Calculated properties

Q: What does r2SCAN on r2SCAN+rVV10 geometries give for reacted H2S (split into SH (on Hf) and H (on O)) on clean monoclinic HfO₂(1̄11) surface (coverage 0.76 per nm²) (remark: other products may be lower)?
A: The shift of the vacuum level by the adsorbate (relative to the adsorbate-free surface) is 0.00 eV.

Task: estimate the PBEsol result for an interstitial N atom at the 3C-SiC(111)/tetragonal MoSi₂(110) coincidence interface with Si termination on the SiC side (one solute atom per 0.71 nm², matched at 4:9 surface cells, rotated by 0.1°, SiC strained by -2% and -2.3%) (remark: the same calculation in r2SCAN missed its lab check; an idealized interface, with no sites tried inside the SiC).
Answer: Rice-Wang change in the work of separation per solute atom (negative if embrittling) (solute on the MoSi2 fracture surface) 0.03 eV

Q: What does RPBE give for a single Mo adatom on Cu(110) under 1.5% of biaxial tension (remark: the same calculation in r2SCAN+rVV10 missed its lab check on metal adatoms; the adatom is metastable, as it's lower once it enters or rearranges the surface)?
A: The adsorption energy from the free atom (negative if bound) is -2.604 eV.

Task: estimate the r2SCAN-D4//PBE0-D3(BJ) result for the gas-phase reaction SnMe3(O2CH) → SnHMe3 + CO2 (remark: not checked against measurements).
Answer: activation enthalpy at 298 K (one step) 143.2 kJ/mol

Q: What does r²SCAN give for V_O defect in amorphous In-Ga-Zn oxide, In/Ga/Zn = 1/4/1 (174-atom sample no. 1, Fermi level at the conduction band minimum, against ½O2) (remark: a learned potential made the glass; not checked against measurements; corrected for the glass's own relaxation; a lower path may be missing)?
A: The lowest formation energy plus long-range migration barrier (charge +2) is 3.99 eV.

Q: What does r2SCAN+rVV10 give for 1T-HfSe₂ monolayer, free-standing, with one top-side Se point vacancy and one Mg atom (remark: not checked against measurements; may not be converged)?
A: The barrier to pass through the sheet from where it lands (from above) is 2.69 eV and the barrier to pass through the sheet from where it lands (from below) is 1.81 eV.

Task: estimate the ωB97M-V/SMD//B3LYP-D4 result for the first intermediate in the aqueous cleavage of the Si-O bond of Si(OH)3-OGa(OH)2(H2O) (a cluster model of a silicate of Ga) by HF with H3O⁺ (3 further explicit waters, etchant at 1 mol/L, its parts already together, associative path; at this point: adduct).
Answer: Si-O Wiberg bond order (bond to the leaving group) 0.72, intrinsic atomic orbital charge on the central Si 1.89 e, intrinsic atomic orbital charge on the leaving O -1.01 e and Si-F Wiberg bond order (new bond) 0.44

Q: What does r²SCAN give for an O atom (bonded to 2 Ga and 1 Zn; 3.44 Å from the defect) at interstitial H (charge -1; as a hydroxyl; nearest metals Ga at 2.3 Å, Zn at 2.5 Å, Ga at 2.8 Å, Zn at 2.8 Å and Ga at 2.9 Å) in non-crystalline In–Ga–Zn oxide with [In]:[Ga]:[Zn] = 1:3:2 (remark: not checked against measurements; a learned potential made the glass; metals trap two of the electrons, and in HSE06 such forms are almost never as stable as charge +1; without the cell's charged background, about 0.2 eV higher per unit of positive charge; with the core hole its sign may differ)?
A: The initial-state O 1s binding-energy shift (relative to its element's mean in the defect-free film) is -0.20 eV and the initial-state O 1s binding-energy shift (relative to the same atom without the defect) is -0.26 eV.

Q: What does PBEsol on rescaled r2SCAN geometries (VASP) give for B on Ga's site at the extrinsic stacking fault on (111) in GaAs (F-43m) (charge 0) (remark: not checked against measurements)?
A: The segregation energy (on the site nearest the fault plane, negative if bound) is -0.005 eV and the segregation energy (on the lowest site near the fault, negative if bound) is -0.011 eV.

Task: estimate the r2SCAN-D4//PBE0-D3(BJ) result for the gas-phase reaction Ga(OEt) → Ga(OH) + C2H4 (remark: not checked against measurements).
Answer: activation enthalpy at 298 K (one step) 251.4 kJ/mol

Q: What does transition-state theory on optB88-vdW//r2SCAN+rVV10 give for (cyclopentadienyl)tris(dimethylamido)zirconium adsorbed on clean W(110) surface (1.13 nm² cell, gas at 10 Pa) (remark: not checked against measurements; crowded by its periodic images; the adsorbed molecule has a nearly broken bond)?
A: The log10 of the equilibrium fractional coverage by the intact molecule, ignoring reactions (250 °C) is 0.0.

Task: estimate the r2SCAN with HSE06 band edges result for a Pt atom occupying a Ga lattice site in CuAu-ordered GaAlAs₂ (an ordered alloy, in the growth that favours it most, with chemical potentials relative to the elements of -1.24 eV for Pt and -0.64 eV for Ga) (remark: not checked against measurements).
Answer: formation energy with Fermi level in mid gap 2.76 eV

Q: What does r2SCAN+rVV10 give for the reaction O-H* + Hf(NEtMe)4 → O-Hf(NEtMe)3* + HNEtMe (first ligand exchange) on hydroxylated monoclinic ZrO2(001), with 7.5 bridging OH per nm² (1.07 nm² cell)?
A: The highest occupied level of the slab (before the step, relative to vacuum) is -7.09 eV, the lowest unoccupied level of the slab (before the step, relative to vacuum) is -2.70 eV, the highest occupied level of the slab (after the step, with any gaseous product gone, relative to vacuum) is -4.87 eV and the lowest unoccupied level of the slab (after the step, with any gaseous product gone, relative to vacuum) is -1.93 eV.

Q: What does rev-vdW-DF2 give for the dissociation of adsorbed CCHCHCCCHO into adsorbed CCHCHCCCO and H on Ir(211)?
A: The C-H distance in the transition state (breaking bond) is 1.67 Å, the magnitude of the transition state's imaginary frequency (rigid slab) is 640 cm-1, the net Bader charge on the adsorbate in the transition state is -0.73 e and the zero-point correction to the forward barrier is -0.17 eV.

Q: What does r2SCAN+rVV10 give for (0001)-oriented wurtzite ZnO between short-circuited oxygen-terminated RuO₂(101) electrodes (8 cation planes thick, rutile RuO2 strained to fit the film, abrupt single-domain model) (remark: not checked against measurements; carriers spilled into the film in r2SCAN+rVV10, so barriers and fields reflect a pinned band edge, not the interface)?
A: The out-of-plane polarization in the film's middle as a share of the bulk's is 95 %.

Q: What does r2SCAN+rVV10 give for (W_Se–V_Se) pair, both in one Se plane, in free-standing trigonal-prismatic (2H) monolayer WSe₂?
A: The most stable charge with Fermi level in mid gap is 0.00 e.

Q: What does r2SCAN-D4//ωB97X-D3(BJ) give for the gas-phase dissociative electron attachment e⁻ + SiMe2I → SiMe2⁻ + I (remark: not checked against measurements)?
A: The thermochemical threshold energy at 0 K is 2.02 eV.

Q: What does transition-state theory on r2SCAN+rVV10 give for the reaction HfCp(NMe2)3 → C11H22HfN3* + H* (by C-H scission; HfCp(NMe2)3 = (cyclopentadienyl)tris(dimethylamido)hafnium) at a full inhibitor layer of butanal (bound by butanal → C4H7O* + ½ H2; 3.8 per nm²) on clean Ru(0001) surface (1.57 nm² cell, gas at 10 Pa) (remark: not checked against measurements; a product has no bond to the surface, and might desorb; an unconfirmed saddle; with estimated vibrations)?
A: The log10 of the reverse rate constant in s⁻¹ (250 °C) is 7.3.

Q: What does HSE06 give for a native O interstitial next to a native O interstitial in alpha-quartz SiO₂ (charge 0, spin 1, about C1 symmetry)?
A: The net spin on all the O atoms is 2.00 electrons and the net spin on all the Si atoms is 0.00 electrons.

Q: What does HISS give for model 2 of the a-SiO₂/a-InGaZnO₄ interface with a nearby oxygen vacancy (6.4 Å into the amorphous InGaZnO4 from interface 2) (remark: one site in one model; one charge is only metastable; the glass itself may hold the carrier; includes a wider rearrangement of the stack; a lower structure may be missing; the same calculation in HSE06 missed its lab check)?
A: The transition level above valence band of amorphous InGaZnO4 (+2/0) is 3.98 eV.

Task: estimate the ωB97M(2)//PBE0-D3(BJ) result for the gas-phase reaction Se(NiPr2)2 → Se(NiPr2) + NiPr2 (remark: not checked against measurements).
Answer: bond dissociation enthalpy at 298 K 162.1 kJ/mol

Task: estimate the r2SCAN with semicore states result for the 24 In atoms in amorphous ternary oxide containing indium and gallium in a mole ratio of 1 to 2 (defect-free, quenched sample 2) (remark: such values missed their lab check, which had only other elements; a learned potential made the glass).
Answer: mean size of the quadrupole coupling C_Q of ¹¹⁵In (over all) 234 MHz, mean size of the quadrupole coupling C_Q of ¹¹⁵In (over the 14 bonded to 5 O) 257 MHz and mean size of the quadrupole coupling C_Q of ¹¹⁵In (over the 10 bonded to 6 O) 201 MHz

Task: estimate the scalar-relativistic Hartree-Fock result for the As–Cs pair (neutral atoms, isolated) (lowest electronic state found, head-on collision, by centre-of-mass energy) (remark: not checked against measurements).
Answer: distance of closest approach (at 1 eV) 2.618 Å, distance of closest approach (at 3 eV) 2.316 Å, distance of closest approach (at 10 eV) 1.868 Å, distance of closest approach (at 30 eV) 1.547 Å, distance of closest approach (at 100 eV) 1.212 Å and distance of closest approach (at 300 eV) 0.929 Å

Task: estimate the PBE0-D3(BJ)//ωB97X-D3(BJ) result for the gas-phase dissociative electron attachment e⁻ + Ge(OH)(OtBu) → Ge(OH)⁻ + OtBu (remark: not checked against measurements).
Answer: thermochemical threshold energy at 0 K 3.21 eV